silver scandium aluminum oxide Ag2ScAlO4 (P2/m)
functional: SevenNet-0 (machine-learned potential)
formation energy per atom: -2.12 eV/atom

C10H4Bi2S2 (P2_1/c), +2% biaxial strain in the (001) plane
functional: r2SCAN+D3(BJ)
DOS near EF (about ±0.4 eV): 0.092 states/eV per atom
strain energy: 2.059 meV atom⁻¹
average in-plane stress (tensile positive): 1.209 GPa

CeTeF (P6_3/mmc)
functional: DFT-r2SCAN
formation energy per atom: -2.87 eV/atom

magnesium mercury oxide Mg5HgO6 (C2/m)
functional: MACE-MPA-0 (machine-learned potential)
lowest q = 0 optical phonon frequency ν_opt (minus sign if imaginary): 102.0 1/cm

Gd4SnPTe2 (Imma), C2/m order with 62% unlike pairs
functional: DFT-r2SCAN
calculated band-gap energy: 0.00 eV

hafnium zirconium nickel germanide HfZr2Ni4Ge4 (Immm)
functional: PBEsol+DMFT
highest long-lived on-site d-electron moment in the paramagnetic (PM) phase: 0.059 μB
maximum instantaneous local moment of a d shell: 1.001 μB
quasiparticle mass enhancement: 1.199

C3H6N8 (P-1)
functional: HSE06+D3(BJ)
electron effective mass: 3.86 m_e

B2SbAs (Cm)
functional: evGW0@r2SCAN
calculated minimum direct band gap: 1.296 eV

CuCoSnSe4 (Imma), +2% biaxial strain in the (001) plane
functional: PBEsol+DMFT
highest long-lived on-site d-electron moment in the paramagnetic (PM) phase: 0.157 μB
maximum instantaneous local moment of a d shell: 1.345 μB

ZnTiP2O8 (C2/m)
functional: MACE-MPA-0 (machine-learned potential)
formation energy per atom: -2.47 eV/atom

yttrium aluminum antimonide Y4AlSb5 (I4/m)
functional: MACE-MPA-0 (machine-learned potential)
formation energy per atom: -0.81 eV/atom

lithium zinc oxide Li10Zn4O9 (P4_2/nmc), +1% biaxial strain in the (001) plane
functional: r2SCAN+D3(BJ)-ATM
electron effective mass: 0.52 m_e

cobalt palladium silicide CoPdSi (P4/nmm)
functional: MACE-MPA-0 (machine-learned potential)
lowest q = 0 optical phonon frequency ν_opt (minus sign if imaginary): 119.6 1/cm

Cd2OSe (P4/nmm)
functional: DFT (LDA)
DOS near EF (about ±0.2 eV): 0.204 states/eV per atom

MgAgInTe3 (Cm)
functional: DFT-HSE06
calculated band-gap energy: 1.21 eV

Ti4GeN2 (Cmcm)
functional: mTASK
DOS near EF (about ±0.4 eV): 0.435 states/eV per atom